First-principles data

According to HSE06 + spin-orbit coupling, Mo3RbSe3 [P63/m] has a relaxation-time-normalized electrical conductivity of the undoped crystal parallel to the a axis at room temperature of 0.020 ×10¹⁸ per Ω m s, a relaxation-time-normalized electrical conductivity of the undoped crystal parallel to the a axis at 600 K of 0.022 ×10¹⁸ per Ω m s, a relaxation-time-normalized electrical conductivity of the undoped crystal parallel to the a axis at 900 K of 0.028 ×10¹⁸ per Ω m s, an intrinsic σ/τ along c at room temperature of 180 ×10¹⁸ per Ω m s, an intrinsic σ/τ along c at 600 K of 220 ×10¹⁸ per Ω m s and an intrinsic σ/τ along c at 900 K of 220 ×10¹⁸ per Ω m s.